First-principles data

## Si3Ge (P-4m2) with B on 2.08% of the Si sites (7.5×10²⁰ cm⁻³), ordered alloy, periodic array of neutral dopants, site beside 4 Si, at the undoped r2SCAN lattice, site symmetry -42m, no spin-orbit coupling
LAK on r²SCAN geometries results
remark: the same calculation in HSE06 missed its lab check; another form is close in energy, and other methods may prefer it
theoretical change in the band gap on doping (between the host-like band edges): -0.049 eV

## NiSi2/AlN/NiSi2 stack in short circuit ((0001)-oriented wurtzite film, Si-terminated (001) electrodes), 8 cation planes thick, fluorite-type NiSi2 strained to fit the film, abrupt single-domain model
LDA on r²SCAN+rVV10 geometries results
remark: not checked against measurements; an electrode reconstructed
out-of-plane electric field in the film (negative if it opposes the polarization): 3.7 MV/cm